- YIn₅Bi₂O₁₄ (C2/m): GGA-PBEsol conduction-band effective mass 0.16 m₀
- ZrSi₃C₄ (P4̄m2): r²SCAN (remark: doubtful) conduction-band effective mass 0.50 m₀
- LuSc3S3O4 (Amm2): r²SCAN (remark: doubtful: two programs disagree under PBEsol) conduction-band effective mass 0.43 m₀
- KRbCa₂AsSb (P4mm): DFT-LDA conduction-band effective mass 0.21 m₀
- KAsF₄ (C2): TASK (remark: doubtful) conduction-band effective mass 1.99 m₀
- Ba2SbAsO7 (Imma): EV93 conduction-band effective mass 0.36 m₀
- GaAlSTe₂ (Cc): GGA-PBEsol conduction-band effective mass 0.36 m₀
- Li₂V₂Se₅S (P1): GGA-PBEsol (remark: doubtful: it relaxed to a cell whose proportions differ from the given one's by over 8%) conduction-band effective mass 1.47 m₀